Calculated properties

With r2SCAN, we obtain for Sc-doped wurtzite AlN with Sc on 41.7% of cation sites ((0001) film, ε_xx = ε_yy = -2%, single SQS cell (Al28Sc20N48)) (remark: not checked against measurements) a longitudinal sound speed along c at open circuit of 8.80 km/s.

With PBEsol, we obtain for wurtzite GaN with Lu on 8.33% of the cation sites ((0001) film at -1% biaxial strain, one quasi-random Ga44Lu4N48 cell) (remark: not checked against measurements) a longitudinal sound speed along c at open circuit of 7.26 km/s.

With r2SCAN, we obtain for In-doped wurtzite GaN with In on 33.3% of cation sites ((0001) film, ε_xx = ε_yy = -1%, single SQS cell (Ga32In16N48)) (remark: not checked against measurements) a longitudinal sound speed along c at open circuit of 7.29 km/s.

With LDA, we obtain for wz-AlN:In,Gd with 4.17% In and 4.17% Gd as percentages of all cation sites (fully relaxed, single Al44In2Gd2N48 SQS) a longitudinal sound speed along c at open circuit of 9.76 km/s.

With PBEsol, we obtain for wurtzite AlN with Mg on 16.7% of the cation sites and Hf on 16.7% of the cation sites ((0001) film at +2% biaxial strain, one quasi-random Al32Mg8Hf8N48 cell) (remark: not checked against measurements) a longitudinal sound speed along c at open circuit of 7.12 km/s.

Calculations on wz-GaN:Mg,Ti with 16.7% Mg and 16.7% Ti as percentages of all cation sites ((0001) film, ε_xx = ε_yy = 0%, single SQS cell (Ga32Mg8Ti8N48)) with r2SCAN (remark: not checked against measurements) yield a longitudinal sound speed along c at open circuit of 7.65 km/s.